Computed values

[MACE-MPA-0 (machine-learned potential)] zirconium oxide (ZrO2) (space group Pnma), (010) facet, t_film = 4.0 Å: surface energy σ = 0.57 J m-2; vs measured: ZrO2 (amorphous): mean surface energy 0.7 J/m² (surface enthalpy, derived from calorimetric data)